We ran HSE06 on Cs<sub>4</sub>CrSe<sub>4</sub> (I-42m) (at the lattice parameters of Cs<sub>4</sub>CrTe<sub>4</sub>) and found that its largest spin moment on one atom is 2.464 μB.
When chromium monoxide (P4<sub>2</sub>/mmc) (-0.8% equibiaxial strain in (001)) is calculated with r2SCAN, the largest spin moment on one atom is 3.385 μB, the energy relative to the unstrained cell is 1.020 meV/atom and the mean in-plane stress, positive in tension is -1.442 GPa.